{"compound": "HfZr3Pd2", "space_group": "P4mm", "method": "r2SCAN", "volume [Å³ per atom]": 20}
{"compound": "Cd5S2Se3", "space_group": "No. 119", "method": "r2SCAN", "volume [Å³ per atom]": 27}
{"compound": "NiAgCu5", "space_group": "No. 160", "method": "PBEsol", "volume [Å³ per atom]": 12}
{"compound": "Sr2GaGeN", "space_group": "No. 11", "method": "SOGGA11", "volume [Å³ per atom]": 25}
{"compound": "Li2AgI3", "space_group": "No. 36", "method": "optB88-vdW", "volume [Å³ per atom]": 34}
{"compound": "LaPtAu3", "space_group": "No. 44", "method": "HSE06", "volume [Å³ per atom]": 21}
{"compound": "Hf3TiCr2Si4", "space_group": "No. 38", "method": "HSE06", "volume [Å³ per atom]": 15}
{"compound": "TiAg4", "space_group": "No. 71", "method": "LDA", "volume [Å³ per atom]": 16}
{"compound": "BaIn2Po4", "space_group": "No. 97", "method": "PET-MAD-S 1.6 (machine-learned potential)", "volume [Å³ per atom]": 40}
{"compound": "Ba3Zn2Ge4", "space_group": "No. 12", "method": "r2SCAN+rVV10", "volume [Å³ per atom]": 27}
{"compound": "Mg2ZnNiF8", "space_group": "P-1", "method": "r2SCAN", "volume [Å³ per atom]": 11}
{"compound": "Sb2Sc2Se3Te3", "space_group": "No. 8", "method": "HSE06+D3", "volume [Å³ per atom]": 28}
{"compound": "VZnCd2Ga3", "space_group": "C2/m", "method": "PBEsol", "volume [Å³ per atom]": 17}
{"compound": "Ni2AlSiGe2", "space_group": "No. 1", "method": "SevenNet-l3i5 (machine-learned potential)", "volume [Å³ per atom]": 14}
{"compound": "Ga3AlPAs3", "space_group": "No. 156", "method": "PET-OMAD-S (machine-learned potential)", "volume [Å³ per atom]": 22}
{"compound": "FeNb2Te5S", "space_group": "No. 8", "method": "rVV10", "volume [Å³ per atom]": 27}
{"compound": "CuGa2PSeS", "space_group": "No. 20", "method": "r2SCAN", "volume [Å³ per atom]": 20}
{"compound": "Ag7In3", "space_group": "C2/m", "method": "PET-OMat-S (machine-learned potential)", "volume [Å³ per atom]": 19}
{"compound": "SrMg2Pt", "space_group": "No. 63", "method": "PET-MAD-S 1.6 (machine-learned potential)", "volume [Å³ per atom]": 25}
{"compound": "Ge6TeSe2S3", "space_group": "No. 1", "method": "PBEsol", "volume [Å³ per atom]": 22}
{"compound": "ZrPd2Al5", "space_group": "No. 139", "method": "r2SCAN", "volume [Å³ per atom]": 16}
{"compound": "Ca2Cu3Zn", "space_group": "No. 194", "method": "PBEsol", "volume [Å³ per atom]": 17}
{"compound": "MgCdS2", "space_group": "Cm", "method": "SevenNet-0 (machine-learned potential)", "volume [Å³ per atom]": 25}
{"compound": "Ta2CuCo3Al3", "space_group": "No. 38", "method": "PBEsol", "volume [Å³ per atom]": 13}